Formula	Space group	Functional	Net magnetic moment [μB/atom]
Sb2Se3	P2_1/c, No. 14	r2SCAN+rVV10	0.0